First-principles data

crystal & symmetry & system & functional & remark & result \\
\hline
NaSeTeY & R3m & - & r2SCAN meta-GGA & doubtful: two programs disagree under PBEsol & hole effective mass (harmonic mean over directions) 0.428 m₀ \\
Br3H4NSn & R3 & - & rVV10 & - & hole effective mass (harmonic mean over directions) 0.449 m₀ \\
Ba3O4S5Sc2Zr & P1 & - & DFT-LDA & - & hole effective mass (harmonic mean over directions) 0.829 m₀ \\
CaZn2As2 & P-3m1 & -3% biaxial strain in the (0001) plane, other dimensions held & r2SCAN meta-GGA & - & hole effective mass (harmonic mean over directions) 0.189 m₀ \\
LiTaO2 & P63/mmc & - & LDA+U & - & hole effective mass (harmonic mean over directions) 0.626 m₀ \\
BeSeTe3Zn3 & R3m & - & r2SCAN meta-GGA & - & hole effective mass (harmonic mean over directions) 0.269 m₀ \\
BaLaNbO6Zn & P1 & - & HSE06 hybrid DFT & doubtful & hole effective mass (harmonic mean over directions) 0.974 m₀ \\
AuIrSe2 & R-3m & - & GGA-PBEsol & - & hole effective mass (harmonic mean over directions) 0.660 m₀; Voigt–Reuss–Hill shear modulus 29.09 GPa; Hill-averaged Young's modulus 80.11 GPa; C11 139.9 GPa; C12 62.77 GPa \\